DFT results

| Formula | Space group | System | Functional | Atomic volume [Å^3/atom] |
|---|---|---|---|---|
| CSe | Pnma, No. 62 | at 1.5 gigapascals | vdW-DF2 | 26 |